{"formula": "monoclinic Ga2Se5", "sg": "C2/m, No. 12", "xc": "DFT (LDA)", "effective mass of electrons [m₀]": 0.17}